Simulation summary

According to MEAM (force field), L12 Fe3Ni has a mixing energy relative to Ni and Fe in the Fm-3m structure of -11.07 meV/atom.
According to PBE, awaruite (FeNi3) (remark: doubtful: it includes the strain energy of another functional's geometry) has a mixing energy relative to Ni and Fe in the Fm-3m structure of -156.7 meV/atom.